Simulation summary

According to LAK ΔSCF on r2SCAN geometries, the nearest metal to an H on metal at an O vacancy holding one H (charge -1; with two electrons trapped on metals) in InGaZnO₄ (amorphous, low density, 5.24 g/cm³) (remark: not checked against measurements; a learned potential made the glass; some sites may ionize in a larger cell; some sites include a lasting rearrangement of the glass; most sites are probably less stable than at charge +1) has a 1σ scatter in ΔE_B(Ga 2p) over 16 sites where the atom is Ga of 0.28 eV.
At the HSE06 ΔSCF on r2SCAN geometries level, the nearest metal to an H on metal at an O vacancy holding one H (charge -1; with two electrons trapped on metals) in amorphous In-Ga oxide (In:Ga = 3:1) (remark: not checked against measurements; a learned potential made the glass; most sites may ionize in a larger cell; some sites aren't minima in HSE06; some sites include a lasting rearrangement of the glass; most sites are probably less stable than at charge +1) shows a 1σ scatter in ΔE_B(Ga 2p) over 7 sites where the atom is Ga of 0.14 eV.
According to LAK ΔSCF on r2SCAN geometries, a metal with a share of the trapped electrons at an O vacancy holding one H (charge -1; with two electrons trapped on metals) in Ga₂O₃ (amorphous) (remark: not checked against measurements; a learned potential made the glass; some sites aren't minima in HSE06; some sites include a lasting rearrangement of the glass) has a 1σ scatter in ΔE_B(Ga 2p) over 52 sites where the atom is Ga of 0.31 eV.
According to LAK ΔSCF on r2SCAN geometries, a metal with a share of the trapped electrons at an O vacancy holding one H (charge -1; with two electrons trapped on metals) in amorphous indium gallium oxide with an atomic In:Ga ratio of 2:1 (remark: not checked against measurements; a learned potential made the glass; most sites may ionize in a larger cell; some sites aren't minima in HSE06; some sites include a lasting rearrangement of the glass; most sites are probably less stable than at charge +1) has a 1σ scatter in ΔE_B(Ga 2p) over 16 sites where the atom is Ga of 0.17 eV and a 1σ scatter in ΔE_B(In 3d) over 26 sites where the atom is In of 0.21 eV.